compound; case; theory; remark; lg(k_rev/s⁻¹), T = 250 °C; E_a,des of the gaseous product at 250 °C (Arrhenius) [eV]; lg(k_des/s⁻¹) for gaseous product desorption, T = 250 °C
OH-terminated amorphous HfO₂ (6.7 OH nm⁻²); "reaction C6H6O3P* + H* → C6H6 + HO3P* at a full inhibitor layer of phenylphosphonic acid (bound by PhPO3H2 + OH* → PC6H5O3* + H* + H2O; 3.3 per nm²), cell footprint 1.19 nm²"; transition-state theory on ωB97M-V//r2SCAN+rVV10; "r2SCAN+rVV10 missed its lab check on layers' densities and losses; one patch of a glass that a learned potential made; other bonds change too"; 6.2; 0.58; 10.0